First-principles data

## single Pt adatom on Pt(110)-(1×2), with missing rows
r2SCAN+rVV10 results
remark: the program warned about an electronic state; the slab's magnetism may be an artefact
shortest distance to an Pt atom at the transition state of the lowest-barrier hop: 2.48 Å
zTS − z_top(clean) for the lowest-barrier hop: 1.10 Å
q_Bader(TS), lowest-barrier hop: -0.07 e
adatom spin moment magnitude (Hirshfeld) at the lowest-barrier hopping saddle point: 0.02 μ_B

## a single Ir adatom on two layers of pseudomorphic Pt on Ir(111)
r2SCAN+rVV10 results
remark: functionals disagree on its spin; the added element's arrangement is assumed
shortest distance to an Pt atom at the transition state of the lowest-barrier hop: 2.46 Å
zTS − z_top(clean) for the lowest-barrier hop: 1.90 Å
q_Bader(TS), lowest-barrier hop: 0.16 e
adatom spin moment magnitude (Hirshfeld) at the lowest-barrier hopping saddle point: 1.71 μ_B

## isolated Mo adatom on one Pt layer pseudomorphic with Ru(0001)
r2SCAN+rVV10 results
remark: the added element's arrangement is assumed
shortest distance to an Pt atom at the transition state of the lowest-barrier hop: 2.55 Å
zTS − z_top(clean) for the lowest-barrier hop: 2.12 Å
q_Bader(TS), lowest-barrier hop: 0.78 e
adatom spin moment magnitude (Hirshfeld) at the lowest-barrier hopping saddle point: 3.67 μ_B